Simulation summary

Task: estimate the GFN1-xTB (tight binding) result for 1T-MoS2 (at 4 GPa) (remark: doubtful: it relaxed to a cell whose proportions differ from the given one's by over 8%).
Answer: mean density of states in a window of roughly ±0.2 eV centred on EF 0.581 states/eV per atom and Fermi velocity averaged over the Fermi surface 3.255 10⁵ m/s

Q: What does hybrid DFT (HSE06) give for LaBi in P4/mmm (lattice fixed to that of LaSb)?
A: The mean density of states in a window of roughly ±0.2 eV centred on EF is 0.441 states/eV per atom.

Task: estimate the DFT-PBEsol result for WO2 in I41/amd.
Answer: mean density of states in a window of roughly ±0.2 eV centred on EF 0.278 states/eV per atom and energy difference ΔE vs. the rutile-type polymorph 109.5 meV/atom

Task: estimate the HSE12 result for body-centered tetragonal In.
Answer: mean density of states in a window of roughly ±0.2 eV centred on EF 0.343 states/eV per atom and Fermi velocity averaged over the Fermi surface 19.04 10⁵ m/s

Q: What does DFT-PBEsol give for Co3Al2 in R-3m?
A: The mean density of states in a window of roughly ±0.2 eV centred on EF is 1.101 states/eV per atom, the spin polarization ratio near the Fermi energy is -67.78 % and the maximum site-projected spin moment is 0.892 μB.

Task: estimate the DFT-PBEsol result for HfZr3N4 in C2/m.
Answer: mean density of states in a window of roughly ±0.2 eV centred on EF 0.311 states/eV per atom

Q: What does DFT (r2SCAN) give for beta-Hf?
A: The mean density of states in a window of roughly ±0.2 eV centred on EF is 1.858 states/eV per atom and the Fermi velocity averaged over the Fermi surface is 4.017 10⁵ m/s.

Q: What does HISS give for MnFeAu4Ga2 in P4/mmm (lattice fixed to that of MnFePt4Ga2)?
A: The mean density of states in a window of roughly ±0.2 eV centred on EF is 0.250 states/eV per atom, the spin polarization ratio near the Fermi energy is -30.67 % and the maximum site-projected spin moment is 4.390 μB.

Task: estimate the DFT-PBEsol result for RuRhPtAl in F-43m (on the lattice of RuCoPtAl).
Answer: mean density of states in a window of roughly ±0.2 eV centred on EF 1.333 states/eV per atom and Fermi velocity averaged over the Fermi surface 2.311 10⁵ m/s

Q: What does MVS give for BaAuSn3 in I4mm ((001) plane strained biaxially by -2%)?
A: The mean density of states in a window of roughly ±0.2 eV centred on EF is 0.186 states/eV per atom.

Task: estimate the DFT-PBEsol result for Y4Ir3Au in P4/mmm (at 6 GPa) (remark: doubtful).
Answer: mean density of states in a window of roughly ±0.2 eV centred on EF 0.413 states/eV per atom

Task: estimate the DFT (r2SCAN) result for a sheet of WReS4.
Answer: mean density of states in a window of roughly ±0.2 eV centred on EF 0.531 states/eV per atom